Calculated properties

Crystal & Space group & Case & lab value & Method & Remark & Result \\
\hline
CrCu$_2$S$_4$ & P$\bar{4}$2m, no. 111 & (001) surface, no spin & - & r2SCAN+rVV10 & - & surface energy 0.17 J/m² \\
K$_2$GeBr$_4$Cl$_2$ & I4/mmm, no. 139 & - & - & r2SCAN+rVV10 & - & volume 28.4 Å³ per atom \\
beta-Ti$_2$Se & - & (011) surface & - & r2SCAN & - & surface energy 1.43 J/m² \\
Ba3Lu2O6 & I4/mmm & (001) surface & - & r2SCAN & - & surface energy 0.70 J/m² \\
Rh$_2$Mg$_4$La & P4$_2$/mnm, no. 136 & - & - & r2SCAN & - & shear modulus 24 GPa; Young's modulus 64 GPa \\
Pd$_2$MgCa$_2$ & Immm, no. 71 & - & - & r2SCAN & - & net magnetic moment 0.00 μB per atom \\
ordered Mg$_{0.75}$Zn$_{0.25}$Se & P$\bar{4}$3m, no. 215 & (331) surface & - & r2SCAN+rVV10 & - & surface energy 0.76 J/m² \\
CoLiAs & P4/nmm, no. 129 & (001) surface, no spin & - & r2SCAN+rVV10 & - & surface energy 0.58 J/m² \\
Ba4Nb2O9 & P63/m & interstitial B & - & r2SCAN & - & binding energy of one added B atom -1.76 eV; volume that one added B atom takes up 7.8 Å³; change of the cell's net moment with one B atom added 1 μB \\
Mn$_2$SrSb$_2$ & P$\bar{3}$m1, no. 164 & - & - & r2SCAN+rVV10 & - & volume 27.8 Å³ per atom \\
CrVO4-type iron vanadate & - & neutral vacant vanadium site & - & r2SCAN+U & - & change of the net moment by a vacancy 1 μB \\
ordered CdSe$_{0.2}$S$_{0.8}$ & Cmc2$_1$, no. 36 & (310) surface & - & r2SCAN+rVV10 & - & surface energy 0.52 J/m² \\
geikielite (magnesium titanate) & R$\bar{3}$, no. 148 & - & density 3.976 g/cm³ (geikielite, single crystal, natural mineral, may contain a little Fe, specific gravity) & r2SCAN+rVV10 & - & density 3.94 g/cm³; energy above competing phases -28 meV/atom; cohesive energy 6.35 eV/atom \\
MgSi23 & Pm-3n & (111) surface & - & r2SCAN & - & surface energy 1.06 J/m² \\
InBiO$_4$ & Cmmm, no. 65 & interstitial H atom & - & r2SCAN & - & binding energy of one added H atom 1.58 eV; volume that one added H atom takes up 6.9 Å³; change of the cell's net moment with one H atom added 0.00 μB \\
Ga$_3$RhY$_4$ & Pmm2, no. 25 & - & - & r2SCAN & the magnetic order is undecided & largest atomic moment 0.09 μB; magnetisation 0.05 T; size of the spin polarisation at Fermi level 11 % \\
barite-type barium chromate & - & - & formation enthalpy -1428 kJ/mol (298 K) & r2SCAN+rVV10 & - & formation energy -2.63 eV per atom \\
Y2InSe & R-3m & - & - & r2SCAN+rVV10 & - & density 5.86 g/cm³; cohesive energy 4.82 eV/atom; states at Fermi level 0.423 per eV per atom \\
Ti$_2$ZrBa$_3$O$_9$ & P6$_3$/mmc, no. 194 & (10$\bar{1}$2) surface & - & r2SCAN & - & surface energy 1.33 J/m² \\
Ga$_3$Fe$_{14}$Y$_2$C$_2$ & C2/m, no. 12 & - & - & r2SCAN & - & density 7.17 g/cm³; energy above competing phases 88 meV/atom; cohesive energy 4.74 eV/atom; states at Fermi level 0.51 per eV per atom \\
AgY$_2$S & R$\bar{3}$m, no. 166 & (0001) surface & - & r2SCAN & - & surface energy 1.16 J/m² \\
CdRh$_2$Zr & Fm$\bar{3}$m, no. 225 & (100) surface & - & r2SCAN & - & work function 3.86 eV \\
SbAsSe3 & Pnma & - & - & r2SCAN+D3 & - & exfoliation energy 24.0 meV/Å² \\
Sn$_2$Ni$_5$Li$_5$O$_{12}$ & C2, no. 5 & - & - & HSE06 & - & computed band gap 2.34 eV \\